{"formula": "Si₂Zr", "sg": "Cmcm", "case": "Al impurity, rich limits from the elemental reference phases or the onset of spontaneous vacancy formation, neglecting secondary compound phases", "xc": "optB86b-vdW on r2SCAN geometries", "remark": "not checked against measurements", "Q_int (equilibrium, Zr-rich, from the most stable site) [eV]": 5.05, "Q_int (equilibrium, Si-rich, from the most stable site) [eV]": 4.05}
{"formula": "HfC", "sg": "Fm-3m", "case": "dissolved Mg, rich limits set by the pure elements or spontaneous vacancies, ignoring other compounds", "xc": "RPBE on r2SCAN geometries", "remark": "not checked against measurements", "Q_int (equilibrium, Hf-rich, from the most stable site) [eV]": 5.61, "Q_int (equilibrium, C-rich, from the most stable site) [eV]": 6.73}